Formula  Symmetry  System  Theory  Result  measured
S₈Sc₆Zr  Fm3̄m  neutral missing Sc atom, simulation box of 30 atoms  DFT (r2SCAN)  density of states within about 0.4 eV of the Fermi energy 0.448 states/eV per atom  -
CHf₆N  P3̄1c  neutral H interstitial defect, simulation box of 32 atoms  hybrid DFT (HSE06)  density of states within about 0.4 eV of the Fermi energy 0.458 states/eV per atom  -
As₅PY₆  C2/m  neutral missing As atom (site 3 of 3), simulation box of 36 atoms  HSE12s  density of states within about 0.4 eV of the Fermi energy 0.150 states/eV per atom  -
IrRhIn2  P4/mmm  neutral Rh-on-In antisite, 32-atom cell  HSEsol  density of states within about 0.4 eV of the Fermi energy 0.365 states/eV per atom  -
ordered In₀.₅Ga₀.₅As  P4/mmm  -  DFT (PBEsol)  density of states within about 0.4 eV of the Fermi energy 0.505 states/eV per atom; mixing enthalpy with respect to Fm3̄m InAs and Fm3̄m GaAs 40.41 meV atom⁻¹  -
Pt₅Rh₆Ta  Cmmm  Au on the Pt site (site 2 of 3), 1 out of 15  DFT (r2SCAN)  density of states within about 0.4 eV of the Fermi energy 1.085 states/eV per atom  -
cubic NpPd₃  -  -  DFT (r2SCAN)  density of states within about 0.4 eV of the Fermi energy 0.890 states/eV per atom; highest spin moment of any atom 3.622 Bohr magnetons  ordered moment 2 μB (for Np, 4.2 K)
AlAu₄Ba₂Ge₃  P4̄m2  Sr on the Ba site, Sr doping level: 25%  WC  density of states within about 0.4 eV of the Fermi energy 0.430 states/eV per atom  -
KNi₂P₂Sb₂  Immm  -  DFT (PBEsol)  density of states within about 0.4 eV of the Fermi energy 0.431 states/eV per atom  -
Ca2AgAl7  P4mm  Pb substituting for Ag, 1 in 4  DFT-LDA  density of states within about 0.4 eV of the Fermi energy 0.289 states/eV per atom  -
F₆K₃Zn  I4/m  neutral Li interstitial defect, simulation box of 30 atoms  DFT (r2SCAN)  density of states within about 0.4 eV of the Fermi energy 0.520 states/eV per atom  -
AlMnNb₆  Pm3̄  Cr on the Mn site, 1 out of 4  r2SCAN+rVV10  density of states within about 0.4 eV of the Fermi energy 0.739 states/eV per atom  -
ordered Mo₀.₁₂₅W₀.₈₇₅N  Imm2  -  hybrid DFT (HSE06)  density of states within about 0.4 eV of the Fermi energy 0.255 states/eV per atom  -
Ag₁₂CdMg₁₀Pb  C2/m  -  DFT (r2SCAN)  density of states within about 0.4 eV of the Fermi energy 0.271 states/eV per atom  -
GePtSiTi₂  Pmc2₁  -  hybrid DFT (HSE06)  density of states within about 0.4 eV of the Fermi energy 0.416 states/eV per atom; isotropic shear modulus μ (Hill approximation) 93.41 GPa; modulus of elasticity (Hill average) 238.3 GPa; frequency of the highest optical mode at Γ in the computed cell 432.8 1/cm; mixing enthalpy with respect to P4/mbm Ti₂PtSi₂ and P4/mbm Ti₂PtGe₂ -0.528 meV atom⁻¹; νH 0.275  -
Pd₆PtRh  P4/mmm  neutral missing Pd atom (next to 8 Pd and 4 Pt), simulation box of 32 atoms  DFT (PBEsol)  density of states within about 0.4 eV of the Fermi energy 1.651 states/eV per atom  -
Rh3Cu  C2/m  -  r2SCAN+D3(BJ)-ATM  density of states within about 0.4 eV of the Fermi energy 1.379 states/eV per atom  -
AuHf₂N  P6₃/mmc  Ag on the Au site, 1 out of 8  r2SCAN+D3(BJ)-ATM+SOC  density of states within about 0.4 eV of the Fermi energy 0.405 states/eV per atom  -
ordered LaPd₂In₀.₅Al₁.₅  C222  neutral missing Al atom (5-fold site), simulation box of 30 atoms  DFT (r2SCAN)  density of states within about 0.4 eV of the Fermi energy 0.596 states/eV per atom  -
Ag₂Zr  I4/mmm  Ta on the Zr site, 1 out of 9  hybrid DFT (HSE06)  density of states within about 0.4 eV of the Fermi energy 0.350 states/eV per atom  -
Ag₂Al₄Ni  I4mm  -  MGGAC  density of states within about 0.4 eV of the Fermi energy 0.358 states/eV per atom  -
B2 MnNi  Pm3̄m  -  DFT-LDA  density of states within about 0.4 eV of the Fermi energy 0.716 states/eV per atom; spin polarization ratio near the Fermi energy -46.54 %; highest spin moment of any atom 3.627 Bohr magnetons  -
B₂GeLa₃Rh₉  P3̄m1  neutral B self-interstitial, simulation box of 30 atoms  DFT (PBEsol)  density of states within about 0.4 eV of the Fermi energy 0.363 states/eV per atom  -
C₂Ru  Pmmn  -  DFT (r2SCAN)  density of states within about 0.4 eV of the Fermi energy 0.559 states/eV per atom  -